## CuAgLi2S2 [Ibam, #72]
r²SCAN shifted to the HSE06 gap results
zero-frequency electronic refractive index: 2.27
ion-clamped dielectric constant: 5.17
refractive index at 589 nm: 2.38
birefringence Δn at long wavelengths: 0.014
birefringence value (Δn) at λ = 589 nm: 0.019
Abbe value: 16